Computed values

Within B2GP-PLYP-D3(BJ)//ωB97X-D3(BJ), gaseous AlMe2(AsH3)⁻ (singlet, anion of: (arsine)dimethylaluminium) is found to have an electronic energy of the triplet relative to the singlet of 0.38 eV. gaseous TiF3(NH3)⁻ (singlet, in loosely held pieces, anion of: amminetrifluorotitanium) was studied in ωB97M-V//ωB97X-D3(BJ) (remark: a ground state's spin is unsure; spin-contaminated), where its electronic energy of the triplet relative to the singlet equals 0.09 eV. gaseous WH2Cl3⁺ (singlet, cation of: trichlorodihydridotungsten) was studied in ωB97M-V//ωB97X-D3(BJ), where its electronic energy of the triplet relative to the singlet equals 0.31 eV. Within PBE0-D3(BJ)//ωB97X-D3(BJ), gaseous Sc(OMe)2⁻ (singlet, anion of: dimethoxoscandium) is found to have an electronic energy of the triplet relative to the singlet of 0.46 eV. Within B2GP-PLYP-D3(BJ)//ωB97X-D3(BJ), gaseous PtBr(CO)⁺ (singlet, cation of: bromo(carbonyl)platinum) is found to have an electronic energy of the triplet relative to the singlet of 0.53 eV. gaseous HfHCl (name: chlorohydridohafnium) was studied in PBE0-D3(BJ)//ωB97X-D3(BJ), where its electronic energy of the triplet relative to the singlet equals 0.20 eV. Within ωB97M-V//ωB97X-D3(BJ), gaseous Mo(EtCp)(CO)(NO) (name: carbonyl(ethylcyclopentadienyl)(nitrosyl)molybdenum) is found to have an electronic energy of the triplet relative to the singlet of 0.23 eV. gaseous Zr(O)H⁻ (singlet, anion of: hydridooxozirconium) was studied in ωB97M-V//ωB97X-D3(BJ), where its electronic energy of the triplet relative to the singlet equals 0.30 eV. gaseous Ir(OH)2⁺ (singlet, cation of: dihydroxoiridium) was studied in r2SCAN-D4//ωB97X-D3(BJ), where its electronic energy of the triplet relative to the singlet equals 0.28 eV and its electronic energy of the quintet relative to the singlet equals 0.52 eV. gaseous Fe(CO)2(NO)⁻ (singlet, anion of: dicarbonyl(nitrosyl)iron) was studied in ωB97M-V//ωB97X-D3(BJ) (remark: the triplet is spin-contaminated, so the true gap may differ much; a ground state's spin is unsure; spin-contaminated), where its electronic energy of the triplet relative to the singlet equals 0.39 eV. Within r2SCAN-D4//ωB97X-D3(BJ), gaseous OsO3F⁻ (singlet, anion of: fluorotrioxoosmium) is found to have an electronic energy of the triplet relative to the singlet of 0.35 eV. gaseous VI4⁺ (singlet, cation of: vanadium tetraiodide) was studied in PBE0-D3(BJ)//ωB97X-D3(BJ), where its electronic energy of the triplet relative to the singlet equals 0.55 eV. gaseous Mo(EtCp)(CO)2⁻ (singlet, anion of: dicarbonyl(ethylcyclopentadienyl)molybdenum) was studied in PBE0-D3(BJ)//ωB97X-D3(BJ), where its electronic energy of the triplet relative to the singlet equals 0.18 eV. gaseous CHI (name: iodomethylene) was studied in B2GP-PLYP-D3(BJ)//ωB97X-D3(BJ) (remark: a ground state's spin is unsure), where its electronic energy of the triplet relative to the singlet equals 0.02 eV. Within B2GP-PLYP-D3(BJ)//ωB97X-D3(BJ), gaseous MoCpH(CO) (name: carbonyl(cyclopentadienyl)hydridomolybdenum) is found to have an electronic energy of the triplet relative to the singlet of 0.32 eV and an electronic energy of the quintet relative to the singlet of 0.47 eV. gaseous Rh(thd) (name: (2,2,6,6-tetramethyl-3,5-heptanedionato)rhodium) was studied in r2SCAN-D4//ωB97X-D3(BJ) (remark: a ground state's spin is unsure), where its electronic energy of the triplet relative to the singlet equals 0.12 eV. Within r2SCAN-D4//ωB97X-D3(BJ), gaseous ScF2⁻ (singlet, anion of: scandium difluoride) is found to have an electronic energy of the triplet relative to the singlet of 0.18 eV. Within B2GP-PLYP-D3(BJ)//ωB97X-D3(BJ), gaseous Rh(EtCp)(CO) (name: carbonyl(ethylcyclopentadienyl)rhodium) (remark: a ground state's spin is unsure) is found to have an electronic energy of the triplet relative to the singlet of 0.33 eV. Within ωB97M-V//ωB97X-D3(BJ), gaseous RhCl4⁺ (singlet, cation of: rhodium tetrachloride) is found to have an electronic energy of the triplet relative to the singlet of 0.52 eV. gaseous HfCpBr2⁻ (singlet, anion of: dibromo(cyclopentadienyl)hafnium) was studied in r2SCAN-D4//ωB97X-D3(BJ) (remark: a ground state's spin is unsure), where its electronic energy of the triplet relative to the singlet equals -0.10 eV. Within r2SCAN-D4//ωB97X-D3(BJ), gaseous Rh(CO)2⁺ (singlet, cation of: dicarbonylrhodium) (remark: a ground state's spin is unsure) is found to have an electronic energy of the triplet relative to the singlet of 0.20 eV. Within B2GP-PLYP-D3(BJ)//ωB97X-D3(BJ), gaseous Co(SiCl3)(CO)3 (name: tricarbonyl(trichlorosilyl)cobalt) is found to have an electronic energy of the triplet relative to the singlet of 1.71 eV. gaseous Pd(allyl)⁻ (singlet, rearranged, anion of: (allyl)palladium) was studied in PBE0-D3(BJ)//ωB97X-D3(BJ), where its electronic energy of the triplet relative to the singlet equals 0.47 eV. Within B2GP-PLYP-D3(BJ)//ωB97X-D3(BJ), gaseous Y(EtCp)2⁻ (singlet, anion of: bis(ethylcyclopentadienyl)yttrium) is found to have an electronic energy of the triplet relative to the singlet of 0.11 eV. Within PBE0-D3(BJ)//ωB97X-D3(BJ), gaseous VOBr2⁺ (singlet, cation of: dibromooxovanadium) is found to have an electronic energy of the triplet relative to the singlet of 0.59 eV. gaseous IrF3Cl⁺ (singlet, cation of: chlorotrifluoroiridium) was studied in ωB97M-V//ωB97X-D3(BJ) (remark: a ground state's spin is unsure), where its electronic energy of the triplet relative to the singlet equals 0.08 eV and its electronic energy of the quintet relative to the singlet equals 0.23 eV. Within r2SCAN-D4//ωB97X-D3(BJ), gaseous Ta(NtBu)(OH) (name: (tert-butylimido)(hydroxo)tantalum) is found to have an electronic energy of the triplet relative to the singlet of 0.25 eV. Within PBE0-D3(BJ)//ωB97X-D3(BJ), gaseous Ir(C2H4)⁻ (singlet, anion of: (ethylene)iridium) (remark: a ground state's spin is unsure) is found to have an electronic energy of the triplet relative to the singlet of 0.21 eV. gaseous RuF(CO)2⁺ (singlet, cation of: dicarbonylfluororuthenium) was studied in B2GP-PLYP-D3(BJ)//ωB97X-D3(BJ) (remark: a ground state's spin is unsure), where its electronic energy of the triplet relative to the singlet equals 0.13 eV. Within B2GP-PLYP-D3(BJ)//ωB97X-D3(BJ), gaseous Ir(CO)⁻ (singlet, anion of: carbonyliridium) is found to have an electronic energy of the triplet relative to the singlet of 0.80 eV. gaseous TaCl3 (name: tantalum trichloride) was studied in ωB97M-V//ωB97X-D3(BJ) (remark: a ground state's spin is unsure; spin-contaminated), where its electronic energy of the triplet relative to the singlet equals 0.10 eV. gaseous Hf(SH)2 (name: bis(sulfanyl)hafnium) was studied in PBE0-D3(BJ)//ωB97X-D3(BJ), where its electronic energy of the triplet relative to the singlet equals 0.28 eV.